DFT results

| Formula | Space group | System | Method | Result |
|---|---|---|---|---|
| zinc-blende CdSe | F4̄3m | (110)-plane biaxial strain: -1% | r²SCAN | strain energy per atom 1.580 meV per atom; ⟨σ_∥⟩ (tension positive) -0.757 GPa |
| KBrCl₂ | R3̄m | shear strain of +1.5% between the [11̄00] and [0001] directions | LDA | strain energy per atom -0.007 meV per atom; σ_shear -0.007 GPa |
| MgRbCl₃ | Pm3̄m | (110)-plane biaxial strain: -0.5% | r²SCAN | strain energy per atom 0.284 meV per atom; ⟨σ_∥⟩ (tension positive) -0.369 GPa |
| Hf3S3Se2Te | P3m1 | +2.25% biaxial strain in the (0001) plane, other dimensions held | r2SCAN+D3(BJ) | strain energy per atom 11.19 meV per atom; ⟨σ_∥⟩ (tension positive) 3.082 GPa |